We ran r2SCAN+rVV10 with HSE06 band edges on a film of C2/m Al2O3 (100) on Fm-3m SrO (100) and found that its valence-band edge of Al2O3 above that of SrO is -0.905 eV and its conduction-band edge of Al2O3 above that of SrO is 0.958 eV.

We ran r2SCAN with HSE06 band edges on LaSi2 on a GaSb (110) substrate (remark: this method failed a lab check: a barrier's change between two contacts on one III–V crystal; this method failed a lab check: a barrier's change between two nitrides or other such compounds on Si or Ge) and found that its electron Schottky barrier is 0.317 eV and its hole Schottky barrier is 0.220 eV.

When I-42d CuGaSe2 (110)/F-43m BeTe (110) is calculated with r2SCAN+rVV10, the work of separation is 1.16 J m⁻², the d_min (film–substrate) is 2.21 Å and the interface dipole potential is 0.0608 eV.

When Pca21 CoAsS (100)/P63/mmc MoSe2 (0001), coincidence cell 2 is calculated with r2SCAN+rVV10, the work of separation is 0.383 J m⁻², the d_min (film–substrate) is 3.33 Å and the interface dipole potential is 0.0305 eV.

We ran r2SCAN+rVV10 with HSE06 band edges on a film of P21/m HfS3 (001) on Cmc21 Bi2SiO5 (100) and found that its valence-band edge of HfS3 above that of Bi2SiO5 is 1.36 eV and its conduction-band edge of HfS3 above that of Bi2SiO5 is -0.436 eV.

We ran r2SCAN+rVV10 on I4/mcm Fe2B (101)/F-43m LiZnN (110) (remark: this method failed a lab check: work of separation) and found that its work of separation is 2.66 J m⁻².

We ran HSE06+SOC on InxAl1−xAs (x = 0.0625)/InxAl1−xP (x = 0.5625), (001) orientation, at the in-plane lattice constant of GaAs and found that its conduction-band edge of In0.5625Al0.4375P above that of In0.0625Al0.9375As is 0.0579 eV, its valence-band edge of In0.0625Al0.9375As above that of In0.5625Al0.4375P is 0.222 eV, its computed energy gap of In0.0625Al0.9375As is 1.92 eV and its computed energy gap of In0.5625Al0.4375P is 2.20 eV.

We ran r2SCAN+rVV10 on P-43m Cu3TaTe4 (110)/I-42d CuGaS2 (101) and found that its work of separation is 0.652 J m⁻², its d_min (film–substrate) is 2.16 Å and its interface dipole potential is -0.997 eV.

We ran DFT-r2SCAN on ScTiAs (P4/nmm) and found that its density is 5.20 g/cc, its formation energy with respect to competing phases is -57 meV atom⁻¹, its atomization energy per atom is 4.98 eV per atom and its Fermi-level density of states is 0.78 per eV per atom.

When P6/mmm ThNi2(0001) on Pm-3m CsPbF3(100) is calculated with r2SCAN+rVV10 (remark: this method failed a lab check: work of separation), the work of separation is 2.05 J m⁻².

We ran r2SCAN+rVV10 on Fm-3m Pt(110) on Cc Cu2SnS3(010) and found that its d_min (film–substrate) is 2.28 Å and its interface dipole potential is 0.618 eV.

When a film of P63/mmc LiNbO2 (0001) on P42/mnm MgF2 (110), coincidence cell 2 is calculated with r2SCAN+rVV10 with HSE06 band edges, the valence-band edge of LiNbO2 above that of MgF2 is 8.49 eV and the conduction-band edge of LiNbO2 above that of MgF2 is 1.21 eV.